DFT results

Task: estimate the AM05 result for the (11-20) facet of MgHg2Zn2Te5 (magnesium mercury zinc telluride) (R3m) (slab thickness = 6.7 Å).
Answer: E_vac − E_VBM 5.17 eV